Within r2SCAN+D4, RbNaMg2As2 (space group P4mm, #99) is found to have a volume of 27 Å³/atom.